DFT results

[RPBE//r²SCAN+rVV10] otherwise clean adatom-terminated Ge(111)(2×2), reaction F* + H* → HF(g) (recombinative desorption) at an adatom and the nearest rest atom (Ge-F and Ge-H), slab model with a 1.66 nm² lateral cell (remark: r2SCAN+rVV10 missed its lab check on barriers): activation barrier = 1.29 eV, reverse barrier (from the adsorbed products) = 0.67 eV
[rev-vdW-DF2//r²SCAN+rVV10] amorphous SiO2 with a surface OH density of 4.1 nm⁻², etch step (*O)3SiF + PF5(g) → (*O)2SiF2 + *OPF4 (PF5 breaking the Si-O back bond), reacting Si: initial d(Si-F) = 1.58 Å, d(Si-O) = 1.60, 1.61, 1.63 Å, 1.60 Å bond broken, 1.45 nm² supercell (remark: r2SCAN+rVV10 missed its lab check on barriers; one patch of a glass that a learned potential made; one site of one small amorphous model; the reference surface relaxed to a lower form; the surface is metastable, as it has a lower form): activation barrier (from the adsorbed state) = 1.22 eV, transition-state energy (relative to the separated reactants) = 0.85 eV, reverse barrier = 0.69 eV, overall barrier (largest rise from any state to a later one) = 1.22 eV
[HSE06-D3(BJ)//r²SCAN+rVV10] clean InP(110) surface, reaction SbH3(g) → SbH2* + H* (dissociative adsorption; SbH2 goes to the In atom and H to the P atom) at two bonded surface atoms (bare In and bare P), simulation box cross-sectional area: 1.47 nm2 (remark: r2SCAN+rVV10 missed its lab check on barriers): activation barrier (from the adsorbed state) = 1.02 eV, transition-state energy (relative to the separated reactants) = 0.15 eV, reverse barrier = 1.58 eV
[rev-vdW-DF2//r²SCAN+rVV10] β-ZrF4(100), ligand transfer F* + Al(CH3)2(OCH3) → OCH3* + AlF(CH3)2, which hands OCH3 to a top Zr atom (originally bonded to 6 F), 1.54 nm² cell (remark: r2SCAN+rVV10 missed its lab check on barriers; a higher saddle may lie on the way; a lower path may exist): activation barrier (from the adsorbed state) = 0.43 eV, transition-state energy (relative to the separated reactants) = -1.68 eV, reverse barrier (from the adsorbed products) = 0.42 eV
[HSE06-D3(BJ)//r²SCAN+rVV10] β-Si3N4(0001) slab capped with 6.0 NH2/nm² and 6.0 NH/nm², etch step (*N)SiF3 + COF2(g) → *N(COF) + SiF4(g) (COF2 breaking the last Si-N back bond; once the site has reacted with 2 HF; the site also has a dative bond), simulation box with 1.50 nm² in-plane area (remark: r2SCAN+rVV10 missed its lab check on barriers; a higher saddle may lie on the way; a lower path may exist; other bonds change too; the reference surface relaxed to a lower form; the saddle covers only a later part of the step): activation barrier (from the adsorbed state) = 2.66 eV, transition-state energy (relative to the separated reactants) = 2.30 eV, overall barrier (largest rise from any state to a later one, desorption included) = 2.66 eV
[rev-vdW-DF2//r²SCAN+rVV10] 2×2 Al-adatom reconstruction of clean AlN(0001), reaction Si2H6(g) → SiH3* + SiH3* (dissociative adsorption; SiH3 goes to the Al adatom and SiH3 to the Al rest atom) at an adatom and the nearest rest atom (bare Al and bare Al), simulation box cross-sectional area: 1.00 nm2 (remark: r2SCAN+rVV10 missed its lab check on barriers; one fragment hasn't reached its own site; the saddle may be that of another motion): activation barrier (from the adsorbed state) = 0.14 eV, transition-state energy (relative to the separated reactants) = -0.70 eV
[HSE06-D3(BJ)//r²SCAN+rVV10] bare rutile-phase TiO2(110) slab, ligand transfer O* + Hacnac → O-H* + acnac* (acnac = 4-iminopent-2-en-2-olate), which hands acnac to a top Ti atom (originally bonded to 5 O), periodic surface cell, 1.15 nm² in area (remark: not checked against measurements; sensitive to the slab's thickness): activation barrier (from the adsorbed state) = 0.65 eV, transition-state energy (relative to the separated reactants) = -1.49 eV, reverse barrier = 0.39 eV
[r²SCAN+rVV10] SiBCN (amorphous, 8 at% H, model formula Si28B24N54C8H10), reaction B-C + CH3OH → B-OCH3 + H-C of one molecule with one B-C bond, typical-bond average, N = 3 (remark: barely checked against measurements; the glass is a bond-switching model; this glass's gap and easiest reactions may be those of defects; probably about 0.2 eV too low, to judge by coupled cluster on molecules; many such bonds gave no path; at some sites it includes the molecule's move from another atom, where it may react more easily): activation barrier (from the molecule's lowest state beside the bond) = 2.70 eV
[rev-vdW-DF2//r²SCAN+rVV10] AlAs (110) surface, otherwise clean, reaction H2(g) + Cl* → H* + HCl(g) (exchange with a surface group; the molecule's H atom bonds to the surface group's Cl atom, and the rest of the molecule stays on the surface) at a surface Al atom, H adsorbed on a neighbouring As atom, 1.36 nm² slab cell (remark: not checked against measurements; the products lie above the transition state; the saddle covers only part of the step): activation barrier (from the adsorbed state) = 0.74 eV, transition-state energy (relative to the separated reactants) = 0.64 eV, overall barrier (largest rise from any state to a later one, desorption included) = 1.62 eV
[HSE06-D3(BJ)//r²SCAN+rVV10] (100) facet of HfF4, ligand transfer F* + AlCl3 → Cl* + AlFCl2, which hands Cl to a top Hf atom (originally bonded to 6 F), periodic surface cell, 1.52 nm² in area (remark: r2SCAN+rVV10 missed its lab check on barriers): activation barrier (from the adsorbed state) = 0.33 eV, transition-state energy (relative to the separated reactants) = -1.38 eV, reverse barrier (from the adsorbed products) = 0.52 eV
[HSE06-D3(BJ)//r²SCAN+rVV10] hydroxylated wz-ZnO(0001) with 5.6 bridging OH per nm², etch step *Zn + *OH + HF(g) + HF(g) → *Zn-F + HF(g) + H2O(g) (HF turning OH into H2O, with a second HF as the proton's relay), simulation box with 1.08 nm² in-plane area (remark: not checked against measurements; a higher saddle may lie on the way; the polar slab has an unscreened field; the saddle covers only a later part of the step): activation barrier (from the start of the path) = 0.18 eV, transition-state energy (relative to the separated reactants) = -2.40 eV, overall barrier (largest rise from any state to a later one, desorption included) = 2.16 eV
[rev-vdW-DF2//r²SCAN+rVV10] hydrogen-covered Si0.75Ge0.25 (001) surface with 2×1 periodicity, apart from the reaction site, with in-plane lattice constrained to silicon (ε = −1.0%), reaction Cl* + H* → HCl(g) (recombinative desorption) at neighbouring atoms of two dimers in one row (Si-Cl and Ge-H), slab model with a 2.36 nm² lateral cell (remark: r2SCAN+rVV10 missed its lab check on barriers; a lower path may exist; one random arrangement of the alloy; the saddle may be that of another motion): activation barrier = 2.47 eV, reverse barrier (from the adsorbed products) = -0.10 eV, overall barrier (largest rise from any state to a later one, desorption included) = 2.77 eV
[rev-vdW-DF2//r²SCAN+rVV10] H-terminated Si(110) (one H per surface Si atom), etch step (*Si)(*SiH)2Si• + CH2F2(g) → (*Si)(*SiH)2SiF + CH2F(g) (the dangling bond taking F from CH2F2), simulation box with 1.25 nm² in-plane area (remark: r2SCAN+rVV10 missed its lab check on barriers; semilocal DFT tends to lower or remove radicals' barriers): activation barrier (from the adsorbed state) = 0.77 eV, transition-state energy (relative to the separated reactants) = 0.63 eV, reverse barrier (from the adsorbed products) = 1.23 eV, overall barrier (largest rise from any state to a later one, desorption included) = 0.77 eV
[PBE0-D3(BJ) on r²SCAN+rVV10 geometries] HfSiO4 (amorphous), reaction Si-O + NH3 → Si-NH2 + H-O of one molecule with one Si-O bond, at the bond with the most stable TS found (remark: barely checked against measurements; a learned potential made the glass; probably about 0.2 eV too low, to judge by coupled cluster on molecules; the search is unsure in glasses with a metal; the attacked bond doesn't fully break; includes the molecule's move from another atom, where it may react more easily): activation barrier (from the molecule's lowest state beside the bond) = 1.68 eV
[RPBE//r²SCAN+rVV10] C(111):H diamond surface, one H per top C atom, etch step (*C)2CH2 + H(g) → (*C)CH3 + *C• (H• breaking the C-C back bond; once the site has reacted with 1 H2), periodic surface cell, 0.88 nm² in area (remark: r2SCAN+rVV10 missed its lab check on barriers; semilocal DFT tends to lower or remove radicals' barriers): activation barrier (from the adsorbed state) = 0.95 eV, transition-state energy (relative to the separated reactants) = 1.00 eV, overall barrier (largest rise from any state to a later one) = 1.00 eV
[r²SCAN+rVV10] otherwise clean GaN(10-10), reaction SiH3* → SiH2* + H* (decomposition of an adsorbed fragment; the group's H moves to a surface Ga atom that is three or more bonds from its site, and its Si atom bonds to a surface N atom that is two bonds from its site) at two bonded surface atoms (Ga-H and N-SiH3), 1.32 nm² cell (remark: this method missed its lab check on barriers): activation barrier = 1.35 eV, reverse barrier = 0.70 eV